When a neutral F vacancy (site 1 of 2) in CsH4AlO2F4 (C2/c) (24-atom cell) is calculated with AM05, the net magnetic moment of the simulation cell (spin only) is 1 μ_B and the maximum local spin moment is 0.070 μ_B.
When Re_{Ta} in trirutile ZnTa2O6 (site fraction 1/8) is calculated with rVV10, the net magnetic moment of the simulation cell (spin only) is 1.999 μ_B and the maximum local spin moment is 1.456 μ_B.
We ran DFT-r2SCAN on In_{Si} in BaUSi2O8 (Cmcm) (site fraction 1/4) and found that its net magnetic moment of the simulation cell (spin only) is 1 μ_B and its maximum local spin moment is 0.176 μ_B.
When Na substituting for Nb in palmierite-type Ba3Nb2O8 (R-3m) (1 in 4) is calculated with DFT-PBEsol, the net magnetic moment of the simulation cell (spin only) is 4 μ_B and the maximum local spin moment is 0.941 μ_B.
We ran WC on Na_{Sr} (10-fold site) in Sr3TiO5 (I4/mcm) (site fraction 1/12) and found that its net magnetic moment of the simulation cell (spin only) is 1 μ_B and its maximum local spin moment is 0.236 μ_B.
When B_{C} in LiCoC4O4 (P-43m) (6.25% B doping) is calculated with DFT-r2SCAN, the net magnetic moment of the simulation cell (spin only) is 1.003 μ_B and the maximum local spin moment is 0.505 μ_B.
When neutral V_{Ca} in Ca2NH (Fd-3m) (supercell size: 32 atoms) is calculated with TASK, the net magnetic moment of the simulation cell (spin only) is 2 μ_B and the maximum local spin moment is 0.468 μ_B.
When As_{O} (5-fold site) in Cs3ReO4 (Imm2) (25% As doping) is calculated with rev-vdW-DF2, the net magnetic moment of the simulation cell (spin only) is 1 μ_B and the maximum local spin moment is 0.569 μ_B.
When F_{O} (site 2 of 2) in a sheet of ScOI (site fraction 1/8) is calculated with DFT-PBEsol (remark: doubtful: the moment doesn't fit the electron count, so bands are partly filled on this k-mesh), the net magnetic moment of the simulation cell (spin only) is 0.555 μ_B and the maximum local spin moment is 0.063 μ_B.
When Ga_{Mg} (site 2 of 2) in β-MgMoO4 (12.5% Ga doping) is calculated with DFT-r2SCAN, the net magnetic moment of the simulation cell (spin only) is 1 μ_B.
When neutral V_{N} (site 1 of 3) in B3N2P (C222) (supercell size: 72 atoms) is calculated with DFT-r2SCAN, the net magnetic moment of the simulation cell (spin only) is 1 μ_B and the maximum local spin moment is 0.075 μ_B.
When neutral Cr_{Ti} (site 1 of 2) in AgCrTiS4 (P2) (supercell size: 28 atoms) is calculated with GAM, the net magnetic moment of the simulation cell (spin only) is 14 μ_B and the maximum local spin moment is 3.107 μ_B.
We ran DFT-r2SCAN on Rh substituting for Co in Mg2Co3CuO8 (R3m) (1 in 6) and found that its net magnetic moment of the simulation cell (spin only) is 4 μ_B and its maximum local spin moment is 0.567 μ_B.
We ran DFT-PBEsol on As_{P} in olivine CoPO4 (25% As doping) (remark: not the ground state; doubtful: the moment doesn't fit the electron count, so bands are partly filled on this k-mesh) and found that its net magnetic moment of the simulation cell (spin only) is 15.87 μ_B and its maximum local spin moment is 2.874 μ_B.
When neutral V_{Co} (next to 6 Co, 7 Ga and 1 Sn) in Co4Ga3Sn (R-3m) (supercell size: 32 atoms) is calculated with DFT-PBEsol (remark: doubtful), the net magnetic moment of the simulation cell (spin only) is 4.742 μ_B.
We ran DFT-r2SCAN on H_{O} in YVO4 (I41/amd) (site fraction 1/24) and found that its net magnetic moment of the simulation cell (spin only) is 1.002 μ_B and its maximum local spin moment is 0.851 μ_B.
When Cr_{Nb} in NbAs2 (C2/m) (10% Cr doping) is calculated with AM05 (remark: doubtful: the moment doesn't fit the electron count, so bands are partly filled on this k-mesh), the net magnetic moment of the simulation cell (spin only) is 0.782 μ_B and the maximum local spin moment is 1.003 μ_B.
When Bi_{Pt} (site 4 of 4) in a sheet of Pt4S3Se5 (25% Bi doping) is calculated with vdW-DF2 (remark: doubtful), the net magnetic moment of the simulation cell (spin only) is 0.407 μ_B and the maximum local spin moment is 0.068 μ_B.
When neutral V_{Fe} in CaLaFe2O6 (R32) (supercell size: 40 atoms) is calculated with DFT-HSE06, the net magnetic moment of the simulation cell (spin only) is 28 μ_B and the maximum local spin moment is 3.912 μ_B.
When S_{Cl} in RhTe6Cl3 (R-3c) (site fraction 1/12) is calculated with DD-RSH-CAM (remark: doubtful), the net magnetic moment of the simulation cell (spin only) is 1 μ_B.
We ran r2SCAN+D3(BJ)-ATM on Au_{Sn} in Ca2SnO4 (Pbam) (site fraction 1/4) and found that its net magnetic moment of the simulation cell (spin only) is 1 μ_B and its maximum local spin moment is 0.335 μ_B.
When neutral V_{Zn} (site 5 of 5) in MgZn5S4Se2 (P3m1) (supercell size: 36 atoms) is calculated with DFT-r2SCAN (remark: doubtful: the moment doesn't fit the electron count, so bands are partly filled on this k-mesh), the net magnetic moment of the simulation cell (spin only) is 1.752 μ_B and the maximum local spin moment is 0.285 μ_B.
When Re_{Mg} in chalcopyrite MgSiP2 (25% Re doping) is calculated with r2SCAN+D3(BJ)-ATM (remark: doubtful), the net magnetic moment of the simulation cell (spin only) is 0.417 μ_B and the maximum local spin moment is 0.155 μ_B.
When Ti_{Co} in epsilon-CoSi (site fraction 1/16) is calculated with OFR2 (remark: doubtful: the moment doesn't fit the electron count, so bands are partly filled on this k-mesh), the net magnetic moment of the simulation cell (spin only) is 2.408 μ_B and the maximum local spin moment is 0.588 μ_B.
When Pd_{Ta} (site 1 of 2) in beta-BiTaO4 (site fraction 1/4) is calculated with r2SCAN+D3(BJ)-ATM, the net magnetic moment of the simulation cell (spin only) is 1 μ_B and the maximum local spin moment is 0.246 μ_B.
We ran DFT-PBEsol on Sc_{Ge} in orthorhombic MgGeN2 (Pna21) (site fraction 1/8) and found that its net magnetic moment of the simulation cell (spin only) is 0.925 μ_B and its maximum local spin moment is 0.128 μ_B.
We ran DFT-HSE06 on neutral Sr_{i} in SrRhCoO6 (P312) (supercell size: 27 atoms) and found that its net magnetic moment of the simulation cell (spin only) is 4 μ_B and its maximum local spin moment is 0.443 μ_B.
When Ta_{V} in MgV2O4 (I41/amd) (site fraction 1/8) is calculated with DFT-HSE06, the net magnetic moment of the simulation cell (spin only) is 2 μ_B and the maximum local spin moment is 2.214 μ_B.
When Pb substituting for Bi (8-fold site) in Bi3O4Br (P4/mmm) (1 in 12) is calculated with LDA (VWN), the net magnetic moment of the simulation cell (spin only) is 1 μ_B and the maximum local spin moment is 0.250 μ_B.
We ran r2SCAN+rVV10 on Sn_{V} in NiVO4 (Imma) (site fraction 1/6) and found that its net magnetic moment of the simulation cell (spin only) is 5 μ_B and its maximum local spin moment is 0.888 μ_B.
When Li_{Pd} in Sr6PdNi (P-31c) (site fraction 1/4) is calculated with r2SCAN+rVV10 (remark: doubtful: the moment doesn't fit the electron count, so bands are partly filled on this k-mesh), the net magnetic moment of the simulation cell (spin only) is 0.778 μ_B and the maximum local spin moment is 0.174 μ_B.
When Ru substituting for Ir in IrNi7 (Fm-3m) (1 in 4) is calculated with SOGGA (remark: doubtful), the net magnetic moment of the simulation cell (spin only) is 18.54 μ_B.